| Crystal | Symmetry | System | Method | Valence band maximum below the vacuum level [eV] |
|---|---|---|---|---|
| alpha-Ga2O3 | R-3c | (0001) surface | r2SCAN meta-GGA | 6.99 |
| stannite-type copper cadmium tin selenide | - | (001)-oriented surface | r2SCAN meta-GGA | 5.02 |